Simulation summary

When the Co(Nb) alloy at 650 K is calculated with r2SCAN meta-GGA, the segregation free energy at grain boundaries (ΔF_seg) is -0.657 eV, the grain boundary segregation energy for the lowest-energy site is -1.215 eV and the solute-induced volume change ΔV per solute atom is 6.907 Å^3. When Ir(111)/Ti-terminated orthorhombic perovskite-structured CaTiO3(010) is calculated with r²SCAN+rVV10 (remark: this method failed a lab check: a work of adhesion's change between two substrates), the W_sep is 1.49 J m-2, the work of adhesion Wad (at most 2γ_metal) is 1.49 J m-2 and the equilibrium wetting angle θeq is 119 deg. We ran r²SCAN+rVV10 on delafossite PtCoO2(0001)/orthorhombic ScAlO3(100) (remark: this method failed a lab check: work of separation) and found that its W_sep is 3.25 J m-2. We ran r²SCAN with HSE06 band edges on crystalline Mo3Hf on amorphous HfO2 (remark: a learned potential made the glass; doubtful) and found that its barrier height ΦBp is 4.029 eV. When C49 ZrSi2(021)/hexagonal CrSb(10-10) is calculated with r²SCAN+rVV10, the W_sep is 1.75 J m-2, the smallest cross-interface atomic separation is 2.32 Å and the junction contact potential is -0.14 eV. When C in place of Ge at the interface of NiGe(010) on Ge(001) (1.55×10¹⁴ per cm²) is calculated with HSE06 hybrid DFT (remark: a coarse k-mesh; an idealized interface; the same calculation in r2SCAN failed its lab check), the electron barrier change due to interface doping, ΦBn(doped) − ΦBn(clean) is 0.00 eV. We ran r²SCAN+rVV10 on Pb(111)/delafossite-structured PtCoO2(01−12) and found that its interfacial distance is 1.95 Å. We ran r²SCAN+rVV10 with HSE06 band edges on an orthorhombic ZrSi(010)/SiO2(001) (P41212) stack (remark: this method failed a lab check: a barrier's change between two metals on one substrate) and found that its barrier height ΦBn is 3.19 eV and its barrier height ΦBp is 4.37 eV. When an AlGaN (Al content 56.25%)/AlGaN (Al content 12.5%) heterostructure (substrate: GaN(0001)) is calculated with HSE06+SOC (remark: this method failed a lab check: barrier for holes), the valence-band edge of Al0.5625Ga0.4375N above that of Al0.125Ga0.875N is -0.233 eV. When the TaCo2Ga–AlGaN2(0001) interface is calculated with r²SCAN with HSE06 band edges (remark: this method failed its lab check), the barrier height ΦBn is 1.18 eV and the barrier height ΦBp is 3.01 eV. We ran r2SCAN meta-GGA on Al3Ir on amorphous ZrO2 (remark: a learned potential made the glass; this method failed a lab check: effective work function on HfO₂) and found that its effective work function of the metal on the dielectric is 3.654 eV. When tetragonal CoPt(001)/orthorhombic NiSi(001) is calculated with r²SCAN+rVV10, the W_sep is 4.19 J m-2, the smallest cross-interface atomic separation is 2.20 Å and the junction contact potential is -0.19 eV. We ran r²SCAN with HSE06 band edges on TiCu on O-terminated diamond(111) (remark: this method failed its lab check) and found that its barrier height ΦBn is 3.22 eV and its barrier height ΦBp is 2.07 eV. We ran r2SCAN meta-GGA on ZrZn2 on SiGe(001) and found that its areal energy density of the interface is 0.23 J m-2. We ran r²SCAN with HSE06 band edges on the a-Al2O3/crystalline Ni3W interface, with 4.5 interfacial O atoms per nm² (remark: a learned potential made the glass; doubtful) and found that its barrier height ΦBp is 3.12 eV. We ran r²SCAN+rVV10 on Mg(0001)/fluorite-structured CaF2(111) (remark: this method failed a lab check: a work of adhesion's change between two substrates) and found that its W_sep is 0.27 J m-2, its work of adhesion Wad (at most 2γ_metal) is 0.27 J m-2 and its equilibrium wetting angle θeq is 126 deg. When cubic GaAs(110) on a cubic AlP(110) substrate is calculated with r²SCAN+rVV10 with dielectric-dependent hybrid r²SCAN band edges, the valence-band edge of GaAs above that of AlP is 1.22 eV. We ran r²SCAN+rVV10 on cubic V3Si(100)/tetragonal CsAuCl3(001) (remark: this method failed a lab check: work of separation) and found that its W_sep is 1.57 J m-2. When Sn(100)/rock salt-structured ZrN(110) is calculated with r²SCAN+rVV10, the W_sep is 2.06 J m-2, the work of adhesion Wad (at most 2γ_metal) is 1.19 J m-2, the equilibrium wetting angle θeq is 0 deg and the interfacial distance is 2.42 Å. When the a-HfO2/crystalline TiAlN2 interface, with 4.5 interfacial O atoms per nm² is calculated with r²SCAN with HSE06 band edges (remark: a learned potential made the glass; doubtful), the barrier height ΦBp is 3.251 eV. When HfCo2 on 4H-SiC(0001) is calculated with r²SCAN with HSE06 band edges (remark: this method failed its lab check), the barrier height ΦBn is 1.36 eV and the barrier height ΦBp is 1.77 eV. We ran r²SCAN+rVV10 on cubic Ba2MgWO6(110)/cubic SiGe(110) and found that its W_sep is 1.38 J m-2, its smallest cross-interface atomic separation is 1.73 Å and its interface dipole is -1.98 eV. When the Nb3In–Si(110) interface is calculated with r2SCAN meta-GGA, the areal energy density of the interface is -0.03 J m-2. We ran r²SCAN+rVV10 on P6/mmm NbB2(10-11) on Pm-3m BaNbO3(100) and found that its W_sep is 1.94 J m-2, its smallest cross-interface atomic separation is 2.20 Å and its junction contact potential is 2.02 eV.